Computed values

- NbVO4 (space group Pbcn, no. 60): PBEsol+DMFT largest lasting moment of a d shell in the paramagnet 1.851 μB, largest instantaneous moment of a d shell 2.127 μB
- tantalum mononitride (TaN) (space group I41md, no. 109), (110) face, film 5.1 angstroms in thickness: r²SCAN+SOC (remark: doubtful: it includes the strain energy of another functional's geometry) surface energy 3.17 J/m²
- PtCoWTi (space group Pmmm, no. 47), Sc_{Ti}, sublattice concentration 1/8: r²SCAN+SOC (remark: doubtful: it includes the strain energy of another functional's geometry) substitution energy 0.72 eV
- Ta3As(110) slab (space group I-4, no. 82), film 14.5 angstroms in thickness: GAM density of states within about 0.2 eV of the Fermi level 0.708 states/eV per atom
- Al3IrHf3Si2(10-10) slab (space group P-62m, no. 189), film 5.7 angstroms in thickness: r²SCAN surface energy 1.63 J/m²
- Ni3Pt4Co2(100) slab (space group C2/m, no. 12), film 12.2 angstroms in thickness: HSE density of states within about 0.2 eV of the Fermi level 0.295 states/eV per atom, spin polarisation near the Fermi level -14.88 %, largest spin moment on one atom 2.495 μB
- Cs2GeF2BrCl3 (space group Fmm2): PET-MAD-S 1.6 (machine-learned potential) volume 29.3 Å³ per atom
- SrSnS2 (space group Pmn21), (110) surface, 11.7 Å film: GGA-PBEsol computed smallest direct gap 0.551 eV
- Ni7Ir3 (space group C2/m, no. 12): r²SCAN lattice constant a 12.96 Å, lattice constant b 3.619 Å, lattice constant c 5.079 Å, density 14.09 g/cm³, mean distance to the nearest neighbour 2.508 Å, β of the conventional cell 102.3 °
- Cu5Ag4 (space group Cm, no. 8), Co_{Cu} (site 2 of 5), sublattice concentration 1/20: r²SCAN substitution energy 0.65 eV
- ZnNaSO4F (space group C2/c, no. 15), Va_{O}^0 (site 2 of 2), calculated in a cell of 32 atoms: r²SCAN mean outward shift of the defect site's first shell of neighbours -0.087 Å, largest shift of a host atom 0.377 Å
- NbTe4 (space group C2/c), Hf substituting for Nb, 1 in 6: mBEEF (remark: doubtful: it includes the strain energy of another functional's geometry) substitution energy -1.19 eV